Simulation summary

compound; system; theory; electron affinity (EA) [eV]
PtS₂ (platinum sulfide); nanosheet; PBEsol; 4.55